{"formula": "InGaZnO₄ in the amorphous state", "case": "Zn atom (neighbours O at 1.99, 2.02 and 2.16 Å; H at 1.72 and 1.96 Å; nearest metal In at 2.87 Å; 1.72 Å from the defect) at an O vacancy holding two H (charge 0; as two H on metals; the missing O was bonded to 3 In and 1 Zn; nearest metals In at 1.8 Å, Zn at 2.0 Å, In at 2.2 Å, In at 2.6 Å and Ga at 3.5 Å)", "xc": "HSE06 on r²SCAN geometries", "remark": "such values missed their lab check; a learned potential made the glass; includes a lasting rearrangement of the glass", "⁶⁷Zn NQCC (C_Q) [MHz]": 34.3, "quadrupolar asymmetry parameter η_Q": 0.57}